Relaxed structures from a DFT study of Te on Si's site at the perfect 60° dislocation in Si (Fd-3m)

They can include metastable forms and reference structures, such as a clean host or a free molecule. Learned potentials proposed many of the starting structures, and made any amorphous part.

The defect in the dipole's cell (Si575Te), relaxed in r2SCAN:
576
Lattice="18.2425 -18.9558 -1.0481 21.6862 18.9558 0.6063 0 0 15.3992" pbc="T T T"
Si 25.945 0.442 -0.263
Si 23.806 -0.4 -0.206
Si 17.627 -2.763 -0.061
Si 19.835 -16.196 0.015
Si 22.115 -15.395 0.027
Si 22.264 -5.923 0.049
Si 15.477 -3.6 0.009
Si 22.11 -3.557 -0.036
Si 24.319 -2.734 -0.017
Si 15.489 -15.436 0.078
Si 15.642 -13.085 0.142
Si 22.281 -13.029 0.075
Si 24.553 -12.268 0.114
Si 17.849 -12.249 0.095
Si 17.894 -9.89 0.111
Si 24.597 -9.875 0.11
Si 20.106 -9.083 0.085
Si 13.5 -6.837 0.149
Si 20.052 -6.721 0.052
Si 26.839 -6.657 0.122
Si 15.642 -5.953 0.09
Si 29.077 -3.328 0.127
Si 11.297 -3.18 0.146
Si 13.543 -9.156 0.18
Si 26.851 -9.08 0.168
Si 29.091 -5.777 0.184
Si 11.344 -9.89 0.348
Si 10.89 -0.932 0.334
Si 31.51 -2.694 0.358
Si 32.194 -0.399 0.387
Si 9.127 -6.142 0.486
Si 38.807 -0.43 0.519
Si 6.911 -6.78 0.607
Si 9.141 -3.856 0.592
Si 34.47 0.399 0.557
Si 34.948 2.728 0.733
Si 4.982 -2.741 0.76
Si 28.772 1.005 0.79
Si 30.785 3.821 0.878
Si 33.031 6.756 0.885
Si 5.43 -0.406 0.974
Si 7.706 0.312 1.042
Si 1.148 0.42 0.978
Si 30.815 6.117 1.008
Si 8.401 2.62 1.137
Si 28.597 9.87 1.142
Si 28.608 3.213 1.287
Si 10.841 3.288 1.343
Si 10.842 5.741 1.297
Si 26.439 6.821 1.323
Si 13.087 9.055 1.315
Si 26.397 9.14 1.303
Si 24.462 3.582 1.447
Si 17.677 5.908 1.429
Si 24.299 5.936 1.381
Si 13.094 6.63 1.359
Si 19.888 6.707 1.425
Si 19.836 9.07 1.4
Si 15.342 9.853 1.376
Si 22.046 9.879 1.373
Si 15.39 12.246 1.378
Si 22.091 12.238 1.397
Si 17.661 13.011 1.417
Si 24.296 13.074 1.35
Si 24.448 15.426 1.422
Si 15.622 2.722 1.492
Si 22.311 2.748 1.527
Si 17.831 3.543 1.508
Si 17.833 15.377 1.467
Si 20.113 16.187 1.481
Si 13.974 -0.46 1.674
Si 20.54 -0.414 1.719
Si 27.139 -0.326 1.693
Si 16.113 0.385 1.66
Si 22.717 0.407 1.719
Si 18.757 -3.569 1.88
Si 25.551 -3.497 1.942
Si 14.375 -2.81 1.928
Si 20.942 -2.761 1.866
Si 16.54 -16.24 1.976
Si 18.772 -15.391 1.951
Si 18.942 -13.033 2.007
Si 21.178 -12.231 2.001
Si 21.227 -9.865 2.009
Si 16.798 -9.102 2.042
Si 23.464 -9.076 2.025
Si 16.738 -6.747 2.015
Si 23.425 -6.696 1.986
Si 18.923 -5.929 1.969
Si 25.661 -5.883 2.025
Si 12.363 -3.908 2.05
Si 27.8 -2.617 1.996
Si 14.582 -12.274 2.078
Si 14.612 -9.933 2.102
Si 27.976 -9.924 2.112
Si 30.23 -6.627 2.137
Si 12.436 -6.191 2.126
Si 10.24 -9.166 2.31
Si 32.518 -5.894 2.253
Si 32.655 -3.509 2.294
Si 10.23 -6.864 2.37
Si 34.994 -2.776 2.355
Si 35.529 -0.453 2.443
Si 37.785 0.381 2.457
Te 30.952 0.577 2.484
Si 5.861 -5.958 2.554
Si 8.12 -2.95 2.551
Si 5.932 -3.631 2.652
Si 33.985 3.585 2.698
Si 10.843 -0.899 2.778
Si 31.738 3.053 2.811
Si 34.054 5.93 2.789
Si 2.188 -0.391 2.905
Si 4.474 0.413 2.942
Si 8.565 -0.667 2.962
Si 4.958 2.748 2.999
Si 29.72 6.827 2.979
Si 29.7 9.132 3.037
Si 7.302 3.468 3.063
Si 7.424 5.858 3.096
Si 27.555 6.045 3.228
Si 9.711 6.597 3.199
Si 11.963 9.896 3.222
Si 25.307 9.941 3.221
Si 12.148 2.622 3.322
Si 27.646 3.716 3.35
Si 14.286 5.872 3.304
Si 16.52 6.686 3.342
Si 23.192 6.727 3.306
Si 16.481 9.065 3.31
Si 23.136 9.083 3.29
Si 18.718 9.855 3.325
Si 18.769 12.222 3.339
Si 25.34 12.268 3.259
Si 21.007 13.03 3.333
Si 25.557 2.795 3.392
Si 14.395 3.49 3.381
Si 21.177 3.557 3.434
Si 21.008 5.915 3.355
Si 21.182 15.39 3.396
Si 23.422 16.229 3.375
Si 12.688 0.303 3.502
Si 18.994 2.746 3.453
Si 17.222 -0.425 3.627
Si 19.385 0.399 3.615
Si 26.104 0.491 3.644
Si 23.933 -0.391 3.665
Si 22.113 -3.552 3.812
Si 17.636 -2.767 3.795
Si 24.33 -2.737 3.834
Si 19.834 -16.191 3.866
Si 15.508 -15.424 3.915
Si 22.112 -15.386 3.875
Si 22.281 -13.022 3.924
Si 17.858 -12.244 3.942
Si 20.109 -9.079 3.933
Si 20.055 -6.716 3.898
Si 15.643 -5.957 3.945
Si 22.268 -5.919 3.897
Si 15.489 -3.602 3.853
Si 11.218 -3 3.859
Si 15.652 -13.073 3.983
Si 24.553 -12.261 3.961
Si 17.898 -9.886 3.959
Si 24.6 -9.869 3.958
Si 26.855 -9.074 4.018
Si 26.848 -6.647 3.972
Si 29.103 -5.763 4.035
Si 29.1 -3.306 3.988
Si 13.55 -9.183 4.06
Si 13.515 -6.872 4.053
Si 11.344 -9.903 4.203
Si 31.557 -2.67 4.229
Si 9.135 -6.097 4.322
Si 6.92 -6.753 4.447
Si 9.132 -3.797 4.415
Si 38.812 -0.432 4.378
Si 34.581 0.402 4.395
Si 32.36 -0.411 4.491
Si 5.007 -2.741 4.625
Si 34.975 2.739 4.597
Si 1.132 0.428 4.823
Si 30.793 3.811 4.837
Si 33.027 6.743 4.75
Si 5.531 -0.417 4.863
Si 30.807 6.111 4.877
Si 7.876 0.291 4.979
Si 8.434 2.627 4.997
Si 28.6 9.894 4.985
Si 26.427 6.858 5.117
Si 26.394 9.171 5.12
Si 10.856 3.295 5.201
Si 10.848 5.745 5.151
Si 24.298 5.944 5.226
Si 13.098 6.631 5.21
Si 13.088 9.055 5.167
Si 19.835 9.07 5.25
Si 15.343 9.851 5.227
Si 22.045 9.879 5.222
Si 15.392 12.241 5.233
Si 22.092 12.24 5.248
Si 24.3 13.073 5.208
Si 15.61 2.722 5.338
Si 28.713 2.968 5.308
Si 24.449 3.588 5.309
Si 17.673 5.904 5.28
Si 19.885 6.705 5.276
Si 17.662 13.008 5.269
Si 17.836 15.37 5.325
Si 24.463 15.427 5.284
Si 20.11 16.187 5.331
Si 22.302 2.753 5.37
Si 17.825 3.538 5.357
Si 13.841 -0.504 5.496
Si 20.553 -0.414 5.547
Si 16.007 0.374 5.493
Si 22.718 0.41 5.533
Si 27.264 -0.32 5.646
Si 18.763 -3.57 5.733
Si 20.946 -2.76 5.715
Si 16.539 -16.23 5.83
Si 18.773 -15.392 5.805
Si 23.422 -6.701 5.836
Si 18.934 -5.928 5.82
Si 12.29 -3.739 5.812
Si 25.545 -3.508 5.792
Si 14.378 -2.812 5.765
Si 18.941 -13.034 5.86
Si 14.611 -12.274 5.933
Si 21.178 -12.232 5.853
Si 21.225 -9.866 5.86
Si 16.809 -9.093 5.892
Si 23.463 -9.08 5.875
Si 16.75 -6.739 5.866
Si 12.388 -6.064 5.942
Si 25.657 -5.89 5.875
Si 27.794 -2.64 5.856
Si 14.637 -9.948 5.961
Si 27.977 -9.921 5.963
Si 30.233 -6.624 5.989
Si 32.521 -5.898 6.107
Si 10.243 -9.144 6.151
Si 10.222 -6.841 6.21
Si 32.666 -3.513 6.162
Si 35 -2.77 6.21
Si 35.554 -0.448 6.321
Si 37.809 0.388 6.326
Si 31.416 0.653 6.311
Si 5.878 -5.952 6.409
Si 8.181 -2.949 6.425
Si 29.121 0.868 6.382
Si 5.975 -3.621 6.516
Si 34.031 3.626 6.558
Si 34.09 5.952 6.642
Si 2.167 -0.387 6.734
Si 31.846 2.941 6.667
Si 4.434 0.424 6.751
Si 4.957 2.753 6.841
Si 29.707 6.861 6.827
Si 8.764 -0.724 6.92
Si 7.301 3.483 6.904
Si 7.423 5.868 6.941
Si 29.701 9.16 6.881
Si 27.503 6.175 7.043
Si 9.71 6.603 7.047
Si 27.57 3.89 7.108
Si 23.14 9.088 7.139
Si 11.963 9.898 7.073
Si 25.321 9.922 7.074
Si 25.356 12.259 7.112
Si 12.151 2.591 7.181
Si 25.557 2.795 7.235
Si 14.392 3.48 7.234
Si 14.282 5.864 7.157
Si 21.013 5.916 7.204
Si 16.516 6.681 7.192
Si 23.197 6.734 7.156
Si 16.48 9.06 7.16
Si 18.716 9.853 7.175
Si 18.767 12.219 7.191
Si 21.003 13.028 7.182
Si 21.175 15.387 7.244
Si 23.408 16.233 7.217
Si 18.993 2.746 7.301
Si 21.176 3.556 7.284
Si 17.217 -0.421 7.439
Si 12.749 0.277 7.425
Si 19.392 0.398 7.44
Si 23.826 -0.401 7.498
Si 25.967 0.445 7.469
Si 17.627 -2.762 7.637
Si 19.839 -16.196 7.72
Si 22.118 -15.395 7.729
Si 22.264 -5.923 7.748
Si 15.477 -3.597 7.707
Si 22.108 -3.559 7.662
Si 24.317 -2.738 7.679
Si 15.507 -15.43 7.78
Si 15.653 -13.08 7.844
Si 22.283 -13.028 7.776
Si 24.554 -12.267 7.815
Si 17.857 -12.245 7.795
Si 17.898 -9.887 7.811
Si 24.599 -9.873 7.81
Si 20.108 -9.081 7.784
Si 13.502 -6.832 7.848
Si 20.053 -6.719 7.752
Si 26.846 -6.651 7.822
Si 15.643 -5.949 7.789
Si 29.102 -3.312 7.837
Si 11.296 -3.178 7.845
Si 13.546 -9.15 7.879
Si 26.853 -9.076 7.868
Si 29.098 -5.766 7.886
Si 11.347 -9.878 8.047
Si 10.888 -0.93 8.032
Si 31.542 -2.642 8.066
Si 9.127 -6.14 8.185
Si 38.833 -0.433 8.246
Si 32.256 -0.34 8.217
Si 34.529 0.394 8.246
Si 6.91 -6.774 8.306
Si 9.14 -3.854 8.29
Si 34.979 2.728 8.447
Si 4.981 -2.741 8.46
Si 30.807 3.849 8.608
Si 33.035 6.771 8.587
Si 5.427 -0.406 8.675
Si 7.703 0.312 8.742
Si 1.165 0.418 8.691
Si 30.819 6.135 8.706
Si 29.058 0.911 8.841
Si 8.4 2.62 8.836
Si 28.594 9.876 8.843
Si 28.647 3.162 9
Si 10.841 3.287 9.042
Si 10.842 5.74 8.997
Si 26.427 6.838 9.009
Si 13.088 9.052 9.016
Si 26.392 9.153 8.994
Si 24.295 13.077 9.047
Si 17.676 5.909 9.128
Si 24.292 5.941 9.08
Si 13.095 6.628 9.059
Si 19.887 6.709 9.123
Si 19.835 9.072 9.098
Si 15.345 9.847 9.079
Si 22.044 9.882 9.071
Si 15.396 12.237 9.086
Si 22.09 12.241 9.096
Si 17.665 13.009 9.122
Si 24.446 15.429 9.121
Si 15.621 2.722 9.191
Si 22.301 2.75 9.224
Si 17.829 3.544 9.207
Si 24.448 3.587 9.15
Si 17.84 15.374 9.18
Si 20.119 16.187 9.187
Si 13.973 -0.459 9.372
Si 20.529 -0.415 9.41
Si 27.185 -0.299 9.413
Si 16.112 0.386 9.357
Si 22.701 0.407 9.407
Si 18.755 -3.569 9.578
Si 25.544 -3.499 9.638
Si 14.376 -2.808 9.627
Si 20.939 -2.761 9.563
Si 16.541 -16.24 9.683
Si 18.772 -15.394 9.656
Si 18.941 -13.035 9.709
Si 21.177 -12.232 9.702
Si 21.226 -9.866 9.709
Si 16.801 -9.097 9.741
Si 23.463 -9.078 9.724
Si 16.74 -6.744 9.714
Si 23.423 -6.699 9.685
Si 18.924 -5.928 9.668
Si 25.656 -5.884 9.722
Si 12.363 -3.906 9.749
Si 27.786 -2.611 9.689
Si 14.588 -12.263 9.775
Si 14.618 -9.926 9.8
Si 27.976 -9.925 9.812
Si 30.23 -6.63 9.835
Si 12.437 -6.188 9.826
Si 10.24 -9.159 10.009
Si 32.517 -5.893 9.952
Si 32.643 -3.509 9.995
Si 31.166 0.709 10.006
Si 10.23 -6.859 10.07
Si 34.985 -2.769 10.058
Si 35.519 -0.442 10.164
Si 37.781 0.381 10.173
Si 5.861 -5.957 10.256
Si 8.121 -2.949 10.252
Si 5.933 -3.63 10.353
Si 33.971 3.61 10.381
Si 10.844 -0.899 10.477
Si 31.765 2.935 10.47
Si 34.068 5.942 10.481
Si 2.193 -0.394 10.618
Si 4.478 0.412 10.649
Si 8.566 -0.667 10.662
Si 4.959 2.747 10.702
Si 29.718 6.837 10.675
Si 29.699 9.139 10.737
Si 7.302 3.467 10.765
Si 7.424 5.857 10.796
Si 27.539 6.083 10.91
Si 9.711 6.596 10.899
Si 11.963 9.894 10.921
Si 25.303 9.949 10.916
Si 12.149 2.622 11.022
Si 27.618 3.766 10.995
Si 14.287 5.871 11.005
Si 16.521 6.683 11.043
Si 23.187 6.735 11.004
Si 16.483 9.061 11.012
Si 23.134 9.088 10.988
Si 18.72 9.853 11.026
Si 18.772 12.22 11.043
Si 25.338 12.273 10.957
Si 21.009 13.028 11.036
Si 25.549 2.801 11.086
Si 14.396 3.489 11.081
Si 21.171 3.561 11.132
Si 21.005 5.919 11.053
Si 21.185 15.388 11.102
Si 23.425 16.226 11.079
Si 12.689 0.303 11.202
Si 18.99 2.747 11.153
Si 17.218 -0.425 11.324
Si 19.381 0.4 11.311
Si 26.054 0.48 11.315
Si 23.896 -0.394 11.351
Si 22.106 -3.556 11.51
Si 17.636 -2.767 11.494
Si 24.32 -2.739 11.529
Si 19.831 -16.194 11.571
Si 15.481 -15.434 11.613
Si 22.11 -15.388 11.579
Si 22.279 -13.025 11.625
Si 17.85 -12.25 11.642
Si 20.105 -9.083 11.633
Si 20.051 -6.719 11.598
Si 15.643 -5.956 11.644
Si 22.264 -5.922 11.596
Si 15.489 -3.602 11.553
Si 11.219 -2.999 11.559
Si 15.641 -13.08 11.68
Si 24.55 -12.264 11.662
Si 17.894 -9.89 11.659
Si 24.596 -9.873 11.658
Si 26.851 -9.078 11.716
Si 26.839 -6.654 11.67
Si 29.09 -5.772 11.728
Si 29.082 -3.323 11.67
Si 13.55 -9.181 11.758
Si 13.515 -6.871 11.753
Si 11.344 -9.901 11.901
Si 31.502 -2.651 11.897
Si 32.071 -0.318 11.935
Si 9.137 -6.096 12.024
Si 34.409 0.403 12.045
Si 6.922 -6.753 12.149
Si 9.133 -3.797 12.116
Si 38.798 -0.432 12.091
Si 5.01 -2.743 12.327
Si 34.939 2.726 12.27
Si 33.025 6.748 12.439
Si 1.125 0.426 12.533
Si 30.808 3.801 12.463
Si 5.537 -0.419 12.567
Si 30.81 6.096 12.562
Si 7.88 0.29 12.68
Si 8.435 2.626 12.697
Si 28.601 9.893 12.687
Si 26.416 6.88 12.805
Si 26.389 9.187 12.817
Si 28.688 3.056 12.929
Si 10.857 3.295 12.901
Si 10.849 5.745 12.851
Si 24.293 5.952 12.921
Si 13.098 6.63 12.91
Si 13.089 9.054 12.866
Si 15.343 9.85 12.927
Si 22.047 9.878 12.925
Si 15.392 12.241 12.929
Si 24.303 13.069 12.912
Si 15.611 2.722 13.04
Si 24.443 3.599 12.999
Si 17.675 5.903 12.982
Si 19.887 6.704 12.978
Si 19.836 9.068 12.951
Si 22.095 12.238 12.95
Si 17.661 13.009 12.969
Si 17.83 15.374 13.023
Si 24.467 15.423 12.987
Si 20.107 16.185 13.034
Si 22.298 2.758 13.067
Si 17.827 3.536 13.06
Si 13.842 -0.505 13.197
Si 20.543 -0.414 13.245
Si 16.009 0.374 13.195
Si 22.702 0.415 13.227
Si 27.176 -0.358 13.282
Si 18.762 -3.572 13.433
Si 20.944 -2.76 13.415
Si 16.515 -16.236 13.525
Si 18.756 -15.397 13.505
Si 23.415 -6.707 13.536
Si 18.932 -5.93 13.52
Si 12.291 -3.739 13.513
Si 25.531 -3.515 13.49
Si 14.378 -2.813 13.465
Si 27.776 -2.654 13.536
Si 18.932 -13.039 13.559
Si 14.6 -12.281 13.629
Si 21.171 -12.237 13.553
Si 21.22 -9.87 13.56
Si 16.804 -9.097 13.592
Si 23.458 -9.085 13.575
Si 16.748 -6.742 13.565
Si 12.388 -6.065 13.642
Si 25.649 -5.897 13.574
Si 14.632 -9.954 13.66
Si 27.975 -9.921 13.661
Si 30.227 -6.625 13.683
Si 32.514 -5.889 13.796
Si 32.639 -3.5 13.824
Si 10.245 -9.147 13.85
Si 10.222 -6.843 13.911
Si 34.977 -2.766 13.902
Si 31.303 0.662 13.92
Si 29.007 0.918 13.853
Si 35.437 -0.43 13.979
Si 37.734 0.386 14.012
Si 5.879 -5.954 14.111
Si 8.182 -2.95 14.126
Si 5.977 -3.623 14.217
Si 34 3.613 14.235
Si 31.808 2.928 14.327
Si 34.077 5.942 14.333
Si 2.171 -0.39 14.436
Si 4.437 0.424 14.452
Si 4.958 2.752 14.541
Si 29.712 6.847 14.517
Si 8.767 -0.725 14.621
Si 7.302 3.482 14.604
Si 7.423 5.868 14.641
Si 29.705 9.149 14.581
Si 27.495 6.204 14.73
Si 9.71 6.603 14.747
Si 27.554 3.927 14.77
Si 23.141 9.086 14.842
Si 11.963 9.898 14.77
Si 25.324 9.917 14.782
Si 25.358 12.254 14.817
Si 12.151 2.591 14.881
Si 25.555 2.799 14.915
Si 14.392 3.48 14.935
Si 14.283 5.864 14.857
Si 21.016 5.915 14.906
Si 16.517 6.681 14.893
Si 23.2 6.733 14.858
Si 16.479 9.06 14.86
Si 18.716 9.852 14.875
Si 18.768 12.218 14.89
Si 21.004 13.025 14.883
Si 21.176 15.385 14.943
Si 23.41 16.23 14.918
Si 18.997 2.745 15.004
Si 21.181 3.555 14.987
Si 17.22 -0.421 15.142
Si 12.751 0.276 15.126
Si 19.396 0.398 15.146
